First-principles data

PBE gives Nb2Ir2GaGe (P-4m2) a net spin moment of 0.00 μB/atom.
HSEsol predicts that KSbS2 (C2/c) has a net spin moment of 0.00 μB/atom.